{"formula": "tetragonal CeNiB4", "sg": "I4/mmm, tetragonal", "case": "neutral point defect V_{Ni}, 24-atom host supercell", "xc": "DFT (r2SCAN)", "mean radial displacement of the defect's first coordination shell (positive outward) [Å]": 0.036, "maximum host-atom displacement Δr_max [Å]": 0.096}
{"formula": "trigonal RuGa2Al6", "sg": "P31m, trigonal", "case": "neutral point defect Ru_{Al} (13-fold site), 27-atom host supercell", "xc": "DFT (r2SCAN)", "mean radial displacement of the defect's first coordination shell (positive outward) [Å]": -0.077, "maximum host-atom displacement Δr_max [Å]": 0.245}
{"formula": "tetragonal ScRu2Ge2", "sg": "I4/mmm, tetragonal", "case": "neutral point defect V_{Ru}, 25-atom host supercell", "xc": "DFT (r2SCAN)", "mean radial displacement of the defect's first coordination shell (positive outward) [Å]": -0.261, "maximum host-atom displacement Δr_max [Å]": 0.267}
{"formula": "rhombohedral In4Ga3As6Sb", "sg": "R3m, rhombohedral", "case": "neutral point defect Sb_{In} (site 4 of 4), 42-atom host supercell", "xc": "DFT (r2SCAN)", "mean radial displacement of the defect's first coordination shell (positive outward) [Å]": 0.127, "maximum host-atom displacement Δr_max [Å]": 0.192}
{"formula": "Ti5Ru2C3", "sg": "R-3m", "case": "neutral Ti vacancy (site 1 of 3), 40-atom cell", "xc": "DFT (r2SCAN)", "mean radial displacement of the defect's first coordination shell (positive outward) [Å]": 0.093, "maximum host-atom displacement Δr_max [Å]": 0.095}
{"formula": "tetragonal NiCu6Zn", "sg": "P4/mmm, tetragonal", "case": "neutral point defect Ni_{Zn}, 32-atom host supercell", "xc": "DFT (r2SCAN)", "mean radial displacement of the defect's first coordination shell (positive outward) [Å]": -0.025, "maximum host-atom displacement Δr_max [Å]": 0.025}
{"formula": "Mg2Zn3S2Te3", "sg": "Cm", "case": "neutral Zn vacancy (site 2 of 3), 30-atom cell", "xc": "DFT (r2SCAN)", "mean radial displacement of the defect's first coordination shell (positive outward) [Å]": 0.115, "maximum host-atom displacement Δr_max [Å]": 0.354}
{"formula": "tetragonal Ca2Rh", "sg": "I4/mcm, tetragonal", "case": "neutral point defect V_{Rh}, 24-atom host supercell", "xc": "DFT (r2SCAN)", "mean radial displacement of the defect's first coordination shell (positive outward) [Å]": 0.099, "maximum host-atom displacement Δr_max [Å]": 0.126}
{"formula": "IrRh2Al8", "sg": "P1", "case": "neutral Al vacancy (site 4 of 8), 33-atom cell", "xc": "DFT (r2SCAN)", "mean radial displacement of the defect's first coordination shell (positive outward) [Å]": -0.060, "maximum host-atom displacement Δr_max [Å]": 0.373}
{"formula": "orthorhombic Au5Ag6Cu", "sg": "Immm, orthorhombic", "case": "neutral point defect V_{Ag} (next to 4 Ag, 6 Au and 2 Cu), 36-atom host supercell", "xc": "DFT (r2SCAN)", "mean radial displacement of the defect's first coordination shell (positive outward) [Å]": -0.052, "maximum host-atom displacement Δr_max [Å]": 0.118}
{"formula": "orthorhombic VMnIrNi", "sg": "Pmmm, orthorhombic", "case": "neutral point defect Mn_{Ir}, 32-atom host supercell", "xc": "DFT (r2SCAN)", "remark": "doubtful", "mean radial displacement of the defect's first coordination shell (positive outward) [Å]": 0.014, "maximum host-atom displacement Δr_max [Å]": 0.038}
{"formula": "rhombohedral CdZn6Te7", "sg": "R3m, rhombohedral", "case": "neutral point defect V_{Te} (site 4 of 7), 42-atom host supercell", "xc": "hybrid DFT (HSE06)", "mean radial displacement of the defect's first coordination shell (positive outward) [Å]": -0.045, "maximum host-atom displacement Δr_max [Å]": 1.196}